Simulation summary

Task: estimate the PBE0-D3(BJ)/SMD//B3LYP-D4 result for the aqueous cleavage of the Mo-O bond of MoO2(OH)-OMoO2OH (a cluster model of MoO3) by H2O2 (keeping its O-O bond) (3 further explicit waters, etchant at 1 mol/L, a path on which the metal first binds the new group) (remark: this method missed its lab check; the change with temperature is unreliable; the metal has fewer neighbors than in many solids, so may react far more easily than its film; the metal may hold too few waters; ωB97M-V's barriers on metals are below measured ones; forms with a further bridge, which can be much lower, were left out).
Answer: per-bond log10 TST rate (rate in s⁻¹) for 1 M etchant at T = 80 °C 5.6

Task: estimate the r2SCAN+rVV10//rev-vdW-DF2 result for Al(CH<sub>3</sub>)<sub>2</sub>I* on Mo(321) (remark: the same calculation in rev-vdW-DF2 missed its lab check; some starts fell apart, so it may be short-lived).
Answer: adsorption energy, with more negative values meaning stronger binding -3.52 eV and formation energy ΔE<sub>f</sub> with respect to solid aluminum and gaseous CH<sub>4</sub>, HI and H<sub>2</sub> -3.19 eV

Q: What does HSE06 on r2SCAN geometries give for an ordered alloy with Be on 1 of 16 Si sites in Si [Fd-3m] (neutral Si15Be cell of symmetry F-43m, in tension along [111], other stresses relaxed) (remark: not checked against measurements; a rough estimate, from a coarse k-mesh; earlier instabilities weren't tested)?
A: The ideal tensile strength estimated at the r2SCAN peak strain is 22.9 GPa.

Q: What does DFT (r2SCAN) give for the F-H pair (F<sub>O</sub>–H<sub>i</sub>) in sapphire (Al<sub>2</sub>O<sub>3</sub>) (C1-symmetric defect with net charge 0)?
A: The mean H–Al distance over 2 neighbors of the defect H atom in a 80-site cell with one k-point is 1.765 angstrom, the minimum F-Al bond distance at the defect in the 80-site cell with one k-point is 1.766 angstrom and the total spin moment m<sub>spin</sub> is 0 μ_B.

Q: What does HISS give for the Cl-for-O substitution in amorphous In-Ga oxide with 1 In to every 1 Ga (site average) (remark: a learned potential made the glass; not checked against measurements)?
A: The energy change on filling the oxygen vacancy from ½Cl<sub>2</sub> (charge +2 before and +1 after, Fermi level at the conduction band edge, negative if favourable) is -2.49 eV.

Q: What does DFT (r2SCAN) give for a Zn atom (bonded to 4 O; 3.42 Å from the defect) at an O vacancy (charge 0; the missing O was bonded to 1 In, 1 Ga and 2 Zn; nearest metals Zn at 1.5 Å, Ga at 2.0 Å, Zn at 2.3 Å, In at 2.9 Å and Ga at 3.3 Å) in amorphous InGaZnO<sub>4</sub> (remark: such values missed their lab check; a learned potential made the glass; the sign means little, as η is near 1)?
A: The C_Q (e²qQ/h) of ⁶⁷Zn is 17.3 MHz and the η<sub>Q</sub> is 0.94.

Q: What does scalar-relativistic r2SCAN give for an isolated pair of neutral Cl and Pt atoms (lowest electronic state found, spin-unrestricted)?
A: The net unpaired electron count at an internuclear distance of 0.3 Å is 1, the net unpaired electron count at an internuclear distance of 0.35 Å is 1, the net unpaired electron count at an internuclear distance of 0.4 Å is 1, the net unpaired electron count at an internuclear distance of 0.45 Å is 1, the net unpaired electron count at an internuclear distance of 0.5 Å is 1 and the net unpaired electron count at an internuclear distance of 0.6 Å is 1.

Task: estimate the hybrid DFT (HSE06) result for As on O's site in α-Ga2O3 [R-3c] (remark: a charge may not be stable; an unsure finite-size correction; the carriers may be the host's own; the host's gap may be too narrow; not checked against measurements).
Answer: (7+/5+) charge transition level above the VBM 0.01 eV and (7+/5+) charge transition level below the CBM 4.63 eV

Q: What does rev-vdW-DF2 give for adsorbed SiBrI<sub>3</sub> on Si-terminated tetragonal MoSi<sub>2</sub>(112) (remark: this method missed its lab check)?
A: The adsorption energy, with more negative values meaning stronger binding is -0.84 eV and the E<sub>form</sub> using HBr, SiH<sub>4</sub>, HI and H<sub>2</sub> gases as references is -3.58 eV.

Task: estimate the DFT (r2SCAN) result for an In atom (with a share of the trapped electrons; neighbours O at 2.10, 2.19, 2.22 and 2.34 Å; nearest metal In at 2.81 Å; 3.29 Å from the defect) at interstitial H (charge -1; as a hydroxyl; nearest metals In at 2.6 Å, In at 2.7 Å, In at 3.0 Å, In at 3.0 Å and In at 3.1 Å) in amorphous InGaZnO_x (In/Ga/Zn molar ratio 3/1/2) (remark: a learned potential made the glass; the structure isn't a minimum in HSE06; it may ionize in a larger cell; metals trap two of the electrons, and in HSE06 such forms are almost never as stable as charge +1; includes a lasting rearrangement of the glass).
Answer: change in atomic-sphere s occupancy Δn<sub>s</sub> (same atom, with the defect minus without) 0.11

Task: estimate the r2SCAN+rVV10 result for the reaction Hf(acac)2* + F* + Hacac(g) → Hf(acac)3* + HF(g) at a top Hf atom (originally bonded to 5 F and 1 O) on non-crystalline HfO<sub>2</sub> with 6.7 F atoms per square nanometre (in-plane supercell area: 1.19 nm2) (remark: not checked against measurements; a state may be metastable; crowded by its periodic images; one patch of a glass that a learned potential made; the surface is metastable, as it has a lower form).
Answer: ligand uptake energy (negative = exothermic) -0.07 eV

Task: estimate the DFT (PBEsol) result for the Al vacancy on Al/Au-terminated fluorite AuAl2(110) (non-reconstructed surface) (remark: not checked against measurements; this ideal face wouldn't be stable in equilibrium).
Answer: effective formation energy E<sub>f</sub>,eff at T = 300 °C, referenced to the stoichiometric bulk 0.72 eV